{"compound": "gaseous GeMe2Et⁺", "system": "singlet, cation of: ethyldimethylgermanium", "method": "ωB97X-D3(BJ)", "Ge Hirshfeld charge [e]": 0.71, "stockholder (Hirshfeld) charge on each methyl ligand [e]": 0.08, "charge on the ethyl moiety from Hirshfeld population analysis [e]": 0.12}
{"compound": "gaseous GeHF3", "system": "name: trifluorogermane", "method": "ωB97X-D3(BJ)", "Ge Hirshfeld charge [e]": 0.66, "H Hirshfeld charge [e]": 0.00, "per-atom F Hirshfeld charge [e]": -0.22}
{"compound": "gaseous GeMeI2", "system": "name: diiodo(methyl)germanium", "method": "ωB97X-D3(BJ)", "Ge Hirshfeld charge [e]": 0.24, "total Hirshfeld charge of the methyl group [e]": -0.04, "per-atom I Hirshfeld charge [e]": -0.10, "Hirshfeld spin density on Ge": 0.58, "Hirshfeld spin population on the methyl ligand": 0.12, "Hirshfeld spin population on each I atom": 0.15}
{"compound": "gaseous GeCl⁻", "system": "triplet, anion of: chlorogermylidyne radical", "method": "ωB97X-D3(BJ)", "Ge Hirshfeld charge [e]": -0.57, "Cl Hirshfeld charge [e]": -0.43, "Hirshfeld spin density on Ge": 1.86, "Hirshfeld spin density on Cl": 0.14}
{"compound": "gaseous Ge(SiH3)4", "system": "name: tetrakis(silyl)germane", "method": "ωB97X-D3(BJ)", "Ge Hirshfeld charge [e]": -0.03, "Hirshfeld charge on each silyl ligand [e]": 0.01}
{"compound": "gaseous GeOF2⁺", "system": "doublet, cation of: difluorooxogermanium", "method": "ωB97X-D3(BJ)", "Ge Hirshfeld charge [e]": 1.12, "O Hirshfeld charge [e]": 0.03, "per-atom F Hirshfeld charge [e]": -0.07, "Hirshfeld spin density on Ge": 0.04, "Hirshfeld spin density on O": 0.95, "Hirshfeld spin population on each F atom": 0.00}
{"compound": "gaseous GeEt3⁻", "system": "singlet, anion of: triethylgermanium", "method": "ωB97X-D3(BJ)", "Ge Hirshfeld charge [e]": -0.11, "net Hirshfeld charge on each C2H5 ligand [e]": -0.30}
{"compound": "gaseous GeMe2(NMe2)", "system": "name: (dimethylamido)dimethylgermanium", "method": "ωB97X-D3(BJ)", "Ge Hirshfeld charge [e]": 0.28, "stockholder (Hirshfeld) charge on each methyl ligand [e]": -0.09, "net charge on the dimethylamino ligand from Hirshfeld population analysis [e]": -0.11, "Hirshfeld spin density on Ge": 0.63, "Hirshfeld fragment spin population per methyl ligand": 0.09, "Hirshfeld spin density on the NMe2 ligand": 0.18}
{"compound": "gaseous GeCl3(NC4H8)", "system": "name: trichloro(pyrrolidino)germane", "method": "ωB97X-D3(BJ)", "Ge Hirshfeld charge [e]": 0.45, "lowest Hirshfeld partial charge on any Cl atom [e]": -0.15, "most positive Hirshfeld charge on a single Cl atom [e]": -0.12, "Hirshfeld charge on the pyrrolidino ligand [e]": -0.05}
{"compound": "gaseous GeCp(OH)⁻", "system": "doublet, rearranged, anion of: (cyclopentadienyl)(hydroxo)germanium", "method": "ωB97X-D3(BJ)", "Ge Hirshfeld charge [e]": -0.14, "Hirshfeld spin density on Ge": 0.81}
{"compound": "gaseous GeBr3", "system": "name: tribromogermyl radical", "method": "ωB97X-D3(BJ)", "Ge Hirshfeld charge [e]": 0.30, "per-atom Br Hirshfeld charge [e]": -0.10, "Hirshfeld spin density on Ge": 0.54, "Hirshfeld spin population on each Br atom": 0.15}
{"compound": "gaseous GeO2⁺", "system": "doublet, cation of: germanium dioxide", "method": "ωB97X-D3(BJ)", "Ge Hirshfeld charge [e]": 1.14, "lowest Hirshfeld partial charge on any O atom [e]": -0.18, "most positive Hirshfeld charge on a single O atom [e]": 0.04, "Hirshfeld spin density on Ge": -0.01, "least positive Hirshfeld spin population of any oxygen atom": 0.09, "maximum Hirshfeld spin population on a single O atom": 0.91}
{"compound": "gaseous GeH2FCl⁻", "system": "doublet, anion of: chlorofluorogermane", "method": "ωB97X-D3(BJ)", "Ge Hirshfeld charge [e]": 0.09, "per-atom H Hirshfeld charge [e]": -0.11, "F Hirshfeld charge [e]": -0.38, "Cl Hirshfeld charge [e]": -0.49, "Hirshfeld spin density on Ge": 0.64, "Hirshfeld spin population on each H atom": 0.04}
{"compound": "gaseous GeCl3Br⁻", "system": "doublet, anion of: bromotrichlorogermane", "method": "ωB97X-D3(BJ)", "Ge Hirshfeld charge [e]": 0.22, "lowest Hirshfeld partial charge on any Cl atom [e]": -0.33, "most positive Hirshfeld charge on a single Cl atom [e]": -0.26, "Br Hirshfeld charge [e]": -0.36, "Hirshfeld spin density on Ge": 0.36, "least positive Hirshfeld spin population of any chlorine atom": 0.07}
{"compound": "gaseous GeI3", "system": "name: triiodogermyl radical", "method": "ωB97X-D3(BJ)", "Ge Hirshfeld charge [e]": 0.20, "per-atom I Hirshfeld charge [e]": -0.07, "Hirshfeld spin density on Ge": 0.48, "Hirshfeld spin population on each I atom": 0.17}
{"compound": "gaseous Ge(OMe)4⁺", "system": "doublet, cation of: tetramethoxygermane", "method": "ωB97X-D3(BJ)", "Ge Hirshfeld charge [e]": 0.72, "min. Hirshfeld charge, single OCH3 ligand [e]": -0.03, "highest net Hirshfeld charge of any OCH3 ligand [e]": 0.39, "Hirshfeld spin density on Ge": 0.01, "lowest Hirshfeld spin population among the individual methoxo ligands": 0.01, "maximum Hirshfeld spin on an individual OCH₃ fragment": 0.95}